{"formula": "GaAlAs2 in the P-4m2 structure with 3.12% substitution of Ga by Cd (3.4×10²⁰ cm⁻³)", "case": "atomically ordered alloy, neutral dopants on a regular lattice, r2SCAN cell of the dopant-free crystal, SOC off", "xc": "LAK on r2SCAN geometries", "remark": "the same calculation in HSE06 missed its lab check", "Burstein–Moss shift of the undoped host at the same hole concentration in the rigid-band approximation [eV]": 0.153, "plasma effective mass of holes (undoped host, rigid bands, same carrier density) [m0]": 0.483, "unscreened plasmon energy of the undoped host at matched hole density in the rigid-band approximation (RBA) [eV]": 0.988}
{"formula": "F-43m ZnTe host with antimony incorporated at 3.12% of the tellurium lattice positions (5.6×10²⁰ cm⁻³)", "case": "without spin-orbit coupling, r2SCAN+rVV10 cell size and shape kept as before doping, periodically spaced neutral dopants", "xc": "r²SCAN", "remark": "the same calculation in HSE06 missed its lab check", "Burstein–Moss shift of the undoped host at the same hole concentration in the rigid-band approximation [eV]": 0.290, "plasma effective mass of holes (undoped host, rigid bands, same carrier density) [m0]": 0.522, "unscreened plasmon energy of the undoped host at matched hole density in the rigid-band approximation (RBA) [eV]": 1.21}